Q: What does DFT-r2SCAN give for HgCdTe2 (I-42d)?
A: The heat of formation is -0.38 eV atom⁻¹.

Q: What does DFT-r2SCAN give for Al3 Ca1 Ni2 (P6/mmm, no. 191)?
A: The magnetization M is 0.00 μB/atom.

Q: What does r²SCAN+rVV10 give for Ag1 Ir1 Sc2 (Fm-3m, no. 225)?
A: The magnetization M is 0.00 μB/atom.

Q: What does RPBE give for an Ir4 W1(0001) slab (R-3m, no. 166) (slab: large)?
A: The DFT-RPBE CO adsorption energy is -1.82 eV.

Task: estimate the DFT-r2SCAN result for L12 TaCo3 (Pm-3m, no. 221).
Answer: heat of formation -0.07 eV atom⁻¹

Task: estimate the DFT-r2SCAN result for an As1 O48 Sr8 Ta15(100) slab (P1, no. 1).
Answer: E_surf 1.33 J/m²

Task: estimate the DFT-r2SCAN result for Bi2 S4 Sn1 (R-3m, no. 166).
Answer: heat of formation -0.40 eV atom⁻¹

Q: What does DFT (LDA) give for S1 Ta2 (Pbcm, no. 57)?
A: The density is 13.00 g cm⁻³, the energy relative to competing phases is 11 meV/atom and the electronic DOS g(EF) is 0.38 per eV per atom.